Calculated properties

LAK on r²SCAN geometries gives an In atom (neighbours O at 2.07, 2.07, 2.10, 2.13 and 2.30 Å; nearest metal Zn at 2.82 Å; 2.6 Å from the defect) at an O vacancy holding one H (charge 0; as H on metal; the missing O was bonded to 2 In, 1 Ga and 1 Zn; nearest metals Zn at 2.0 Å, Ga at 2.2 Å, In at 2.6 Å, In at 2.9 Å and Ga at 3.2 Å) in low-density amorphous InGaZnO4 (4.75 g/cm³) (remark: a learned potential made the glass; this form is never the stable one in HSE06) a s-projected atomic spin population (PAW sphere) of 0.011 electrons, a p-electron spin moment of the atom within its PAW sphere of 0.007 electrons and a spin-up minus spin-down d occupation in the atom's PAW sphere of 0.000 electrons. DFT (r2SCAN) gives a Ga atom (neighbours O at 1.83, 1.85, 1.86 and 1.94 Å; nearest metal Zn at 2.87 Å; 4.58 Å from the defect) at an O vacancy (charge +1; the missing O was bonded to 1 In, 1 Ga and 2 Zn; nearest metals Zn at 1.8 Å, Ga at 1.9 Å, In at 2.2 Å, Zn at 2.4 Å and In at 3.4 Å) in amorphous In-Ga-Zn-O (In:Ga:Zn = 1:1:2) (remark: a learned potential made the glass; it may ionize in a larger cell; this form is never the stable one in HSE06) a s-projected atomic spin population (PAW sphere) of 0.006 electrons, a p-electron spin moment of the atom within its PAW sphere of 0.004 electrons and a spin-up minus spin-down d occupation in the atom's PAW sphere of 0.000 electrons. HSE06 on r²SCAN geometries gives an In atom (neighbours O at 2.13, 2.17, 2.20, 2.23, 2.29 and 2.44 Å; nearest metal Ga at 3.29 Å; 5.29 Å from the defect) at an O vacancy (charge +1; the missing O was bonded to 3 Ga; nearest metals Ga at 1.7 Å, Ga at 2.1 Å, Ga at 2.4 Å, Ga at 3.4 Å and In at 3.6 Å) in amorphous In-Ga-Zn-O (In:Ga:Zn = 1:4:1) (remark: a learned potential made the glass; this form is never the stable one in HSE06) a s-projected atomic spin population (PAW sphere) of 0.002 electrons, a p-electron spin moment of the atom within its PAW sphere of 0.001 electrons and a spin-up minus spin-down d occupation in the atom's PAW sphere of 0.001 electrons. HSE06 on r²SCAN geometries predicts that an In atom (neighbours O at 2.06, 2.17, 2.25 and 2.25 Å; nearest metal Zn at 2.94 Å; 3.85 Å from the defect) with the most spin in its sphere at an O vacancy holding one H (charge 0; as H on metal; the missing O was bonded to 1 In and 2 Ga; nearest metals In at 2.0 Å, Zn at 2.2 Å, In at 3.1 Å, Ga at 3.2 Å and Ga at 3.2 Å) in amorphous In-Ga-Zn-O (In:Ga:Zn = 2:3:1) (remark: a learned potential made the glass; this form is never the stable one in HSE06) has a s-projected atomic spin population (PAW sphere) of 0.161 electrons, a p-electron spin moment of the atom within its PAW sphere of 0.083 electrons and a spin-up minus spin-down d occupation in the atom's PAW sphere of 0.011 electrons. DFT (r2SCAN) predicts that a Ga atom (neighbours O at 1.83, 1.90 and 1.90 Å; nearest metal Ga at 2.99 Å; 1.69 Å from the defect) with the most spin in its sphere at an O vacancy (charge +1; the missing O was bonded to 3 Ga; nearest metals Ga at 1.7 Å, Ga at 1.7 Å, Zn at 3.1 Å, Ga at 3.3 Å and Zn at 3.3 Å) in amorphous In-Ga-Zn-O (In:Ga:Zn = 1:3:2) (remark: a learned potential made the glass; this form is never the stable one in HSE06) has a s-projected atomic spin population (PAW sphere) of 0.101 electrons, a p-electron spin moment of the atom within its PAW sphere of 0.103 electrons and a spin-up minus spin-down d occupation in the atom's PAW sphere of 0.008 electrons. DFT (r2SCAN) gives an O atom (neighbours Zn at 1.92 Å (which has 4 O), Zn at 1.96 Å (5 O), Zn at 1.97 Å (4 O), Ga at 2.21 Å (4 O); 2.95 Å from the defect) at an O vacancy (charge +1; the missing O was bonded to 1 Ga and 2 Zn; nearest metals Ga at 1.7 Å, Zn at 1.9 Å, Zn at 2.3 Å, Ga at 3.0 Å and Ga at 3.5 Å) in amorphous Ga-Zn mixed oxide with a molar Ga-to-Zn ratio of 1:2 (remark: a learned potential made the glass; this form is never the stable one in HSE06) a s-projected atomic spin population (PAW sphere) of 0.006 electrons and a p-electron spin moment of the atom within its PAW sphere of 0.055 electrons. DFT (r2SCAN) gives an O atom (neighbours Ga at 1.82 Å (which has 4 O), Ga at 1.91 Å (4 O), Ga at 2.05 Å (5 O); 1.87 Å from the defect) at an O vacancy (charge +1; the missing O was bonded to 3 Ga; nearest metals Ga at 1.7 Å, Ga at 2.0 Å, Ga at 2.3 Å, Ga at 3.3 Å and Ga at 3.3 Å) in amorphous Ga2O3 (remark: a learned potential made the glass; this form is never the stable one in HSE06) a s-projected atomic spin population (PAW sphere) of 0.007 electrons and a p-electron spin moment of the atom within its PAW sphere of 0.056 electrons. DFT (r2SCAN) gives a Ga atom (neighbours O at 1.83, 1.84, 1.86 and 1.88 Å; nearest metal Zn at 2.93 Å; 4.13 Å from the defect) at an O vacancy (charge +1; the missing O was bonded to 2 Ga and 1 Zn; nearest metals Ga at 1.6 Å, Zn at 2.0 Å, Ga at 2.5 Å, Ga at 2.8 Å and Ga at 3.2 Å) in amorphous Ga-Zn mixed oxide with a molar Ga-to-Zn ratio of 5:1 (remark: a learned potential made the glass; this form is never the stable one in HSE06) a s-projected atomic spin population (PAW sphere) of 0.003 electrons, a p-electron spin moment of the atom within its PAW sphere of 0.003 electrons and a spin-up minus spin-down d occupation in the atom's PAW sphere of 0.001 electrons. HSE06 on r²SCAN geometries predicts that an H atom (neighbours In at 2.03 Å (which has 5 O), In at 2.12 Å (5 O); nearest O at 2.20 and 2.54 Å) with the most spin in its sphere at interstitial H (charge 0; as H on metal; nearest metals In at 2.0 Å, In at 2.1 Å, Zn at 3.1 Å, In at 3.2 Å and In at 3.5 Å) in amorphous In-Zn mixed oxide with a molar In-to-Zn ratio of 5:1 (remark: a learned potential made the glass; the structure isn't a minimum in HSE06; this form is never the stable one in HSE06) has a s-projected atomic spin population (PAW sphere) of 0.242 electrons. LAK on r²SCAN geometries predicts that an O atom (neighbours Zn at 1.99 Å (which has 4 O), Zn at 1.99 Å (4 O), In at 2.16 Å (5 O), In at 2.26 Å (6 O); 2.7 Å from the defect) at interstitial H (charge 0; as H on metal; nearest metals Zn at 1.7 Å, In at 2.0 Å, Zn at 3.1 Å, In at 3.2 Å and Ga at 3.3 Å) in amorphous In-Ga-Zn-O (In:Ga:Zn = 2:1:2) (remark: a learned potential made the glass; the structure isn't a minimum in HSE06; this form is never the stable one in HSE06) has a s-projected atomic spin population (PAW sphere) of 0.003 electrons and a p-electron spin moment of the atom within its PAW sphere of 0.076 electrons. LAK on r²SCAN geometries predicts that an H atom (neighbours In at 1.95 Å (which has 5 O); nearest O at 2.05 and 2.26 Å) with the most spin in its sphere at interstitial H (charge 0; as H on metal; nearest metals In at 1.9 Å, Ga at 2.3 Å, In at 2.5 Å, Ga at 2.9 Å and In at 3.1 Å) in amorphous In-Ga mixed oxide with a molar In-to-Ga ratio of 1:1 (remark: a learned potential made the glass; the structure isn't a minimum in HSE06; this form is never the stable one in HSE06) has a s-projected atomic spin population (PAW sphere) of 0.248 electrons. DFT (r2SCAN) predicts that an O atom (neighbours Zn at 1.90 Å (which has 4 O), In at 2.12 Å (5 O), In at 2.15 Å (5 O); 2.33 Å from the defect) at interstitial H (charge 0; as H on metal; nearest metals Zn at 1.7 Å, In at 2.4 Å, Zn at 3.0 Å, In at 3.2 Å and Zn at 3.2 Å) in amorphous In-Ga-Zn oxide (In:Ga:Zn = 4:2:3) (remark: a learned potential made the glass; the structure isn't a minimum in HSE06; this form is never the stable one in HSE06) has a s-projected atomic spin population (PAW sphere) of 0.006 electrons and a p-electron spin moment of the atom within its PAW sphere of 0.137 electrons. DFT (r2SCAN) predicts that a Zn atom (neighbours O at 1.98, 1.98 and 2.00 Å; H at 1.82 Å; nearest metal In at 3.11 Å; 1.82 Å from the defect) at an O vacancy holding two H (charge +1; as two H on metals; the missing O was bonded to 1 In and 3 Zn; nearest metals Zn at 2.0 Å, Zn at 2.1 Å, In at 2.2 Å, Zn at 2.8 Å and Zn at 3.3 Å) in amorphous In-Ga-Zn oxide (In:Ga:Zn = 3:1:1) (remark: a learned potential made the glass; the structure isn't a minimum in HSE06; this form is never the stable one in HSE06) has a s-projected atomic spin population (PAW sphere) of -0.004 electrons, a p-electron spin moment of the atom within its PAW sphere of 0.015 electrons and a spin-up minus spin-down d occupation in the atom's PAW sphere of 0.032 electrons. HSE06 on r²SCAN geometries gives a Ga atom (neighbours O at 1.85, 1.86 and 1.86 Å; nearest metal Zn at 2.72 Å; 1.78 Å from the defect) with the most spin in its sphere at an O vacancy (charge +1; the missing O was bonded to 1 Ga and 2 Zn; nearest metals Zn at 1.6 Å, Ga at 1.8 Å, Zn at 2.4 Å, Zn at 2.6 Å and Ga at 2.8 Å) in amorphous In-Ga-Zn oxide (In:Ga:Zn = 1:3:6) (remark: a learned potential made the glass; this form is never the stable one in HSE06) a s-projected atomic spin population (PAW sphere) of 0.094 electrons, a p-electron spin moment of the atom within its PAW sphere of 0.117 electrons and a spin-up minus spin-down d occupation in the atom's PAW sphere of 0.009 electrons. LAK on r²SCAN geometries gives an O atom (neighbours Ga at 1.83 Å (which has 3 O), Zn at 1.99 Å (4 O), Zn at 2.17 Å (5 O), Zn at 2.29 Å (5 O); 2.86 Å from the defect) at an O vacancy (charge +1; the missing O was bonded to 1 Ga and 3 Zn; nearest metals Ga at 1.5 Å, Zn at 1.9 Å, Zn at 2.2 Å, Zn at 2.3 Å and Zn at 3.4 Å) in amorphous Ga-Zn oxide (Ga:Zn = 1:5) (remark: a learned potential made the glass; this form is never the stable one in HSE06) a s-projected atomic spin population (PAW sphere) of 0.004 electrons and a p-electron spin moment of the atom within its PAW sphere of 0.071 electrons. HSE06 on r²SCAN geometries predicts that an In atom (neighbours O at 2.14, 2.18, 2.27, 2.28, 2.31 and 2.33 Å; nearest metal In at 3.15 Å; 4.12 Å from the defect) at an O vacancy (charge +1; the missing O was bonded to 4 In; nearest metals In at 2.0 Å, In at 2.0 Å, In at 2.3 Å, In at 3.6 Å and In at 3.7 Å) in amorphous In-Ga-Zn-O (In:Ga:Zn = 5:1:3) (remark: a learned potential made the glass; it may ionize in a larger cell; this form is never the stable one in HSE06) has a s-projected atomic spin population (PAW sphere) of 0.004 electrons, a p-electron spin moment of the atom within its PAW sphere of 0.000 electrons and a spin-up minus spin-down d occupation in the atom's PAW sphere of 0.001 electrons.